First-principles data

C10H14N2O2S [P-1] was studied in r2SCAN+rVV10, where its dE_g/dP equals -191 meV/GPa, its calculated volumetric deformation potential of the energy gap equals 2.09 eV, its calculated rate of change of the minimum vertical gap with the natural logarithm of volume equals 2.09 eV and its bulk modulus B equals 10.9 GPa.

Au$_{2}$BaS$_{4}$Sn [C222$_{1}$, #20] was studied in r2SCAN+rVV10, where its dE_g/dP equals -134 meV/GPa, its calculated volumetric deformation potential of the energy gap equals 4.62 eV, its calculated rate of change of the minimum vertical gap with the natural logarithm of volume equals 3.39 eV and its bulk modulus B equals 34.4 GPa.